- ordered AlP0.5As0.5 (P3m1): PBE C33 154.6 GPa, C44 34.53 GPa, Poisson's ratio νH in the Hill approximation 0.263, calculated Vickers hardness (empirical relation) 6.341 GPa, longitudinal wave velocity of the polycrystalline aggregate 6.601 km s⁻¹, S-wave velocity of the polycrystalline material 3.744 km s⁻¹